First-principles data

Au$_{3}$InSb$_{2}$ (Cmcm) by r2SCAN+rVV10 => formation enthalpy -0.1 eV per atom
Cs$_{2}$AgBiCl$_{6}$ (P$\bar{3}$m1) by r2SCAN+rVV10 => formation enthalpy -1.6 eV per atom
KNaMg$_{2}$H$_{3}$F$_{3}$ (R$\bar{3}$m) by r2SCAN+rVV10 => formation enthalpy -1.9 eV per atom
ZnBrCl (Pna2$_{1}$) by r2SCAN => formation enthalpy -1.2 eV per atom
LiMg$_{2}$In (P4/mmm) by r2SCAN => formation enthalpy -0.2 eV per atom
Zr$_{5}$Sb$_{4}$ (P6$_{3}$/mcm) by r2SCAN+rVV10 => formation enthalpy -0.8 eV per atom
RbPH$_{2}$S$_{4}$ (Fdd2) by r2SCAN+rVV10 => formation enthalpy -0.5 eV per atom
Na6HgC48 (P-3m1) by r2SCAN => formation enthalpy 0.0 eV per atom
CsRuHgAs (P4/nmm) by r2SCAN => formation enthalpy -0.4 eV per atom
HgI$_{2}$ (Pnma) by HSE06+D3 => formation enthalpy -0.3 eV per atom; vs observed: HgI2 (tetragonal, P42/nmc): formation enthalpy -0.3641 eV/atom (298 K)
Tl2Zr(BO3)2 (R-3m) by r2SCAN => formation enthalpy -2.5 eV per atom
InSn$_{4}$ (Cmmm) by PBEsol => formation enthalpy 0.0 eV per atom
LiAuAs$_{2}$I$_{8}$ (P2) by r2SCAN => formation enthalpy -0.3 eV per atom
Sr3Pb5TeBr14 (P21/m) by HSE06+D3 => formation enthalpy -1.5 eV per atom
AlB2-type ZrB2 (P6/mmm) by r2SCAN => formation enthalpy -1.1 eV per atom; vs observed: formation enthalpy -323.6 kJ/mol (AlB2 type)
NbCuP$_{2}$ (I$\bar{4}$2d) by r2SCAN => formation enthalpy -0.1 eV per atom